MgZn5S3Te3 (space group P3m1), neutral Zn vacancy (site 4 of 5), 36-atom cell | r2SCAN+D4 | calculated largest gap near EF: 0.304 eV | calculated E_gap (HOMO-LUMO): 0.000 eV
Zn2HgS2Se (space group R3m), (11-20) face, film 3.9 angstroms in thickness | HSE06 hybrid DFT | electron affinity: 3.36 eV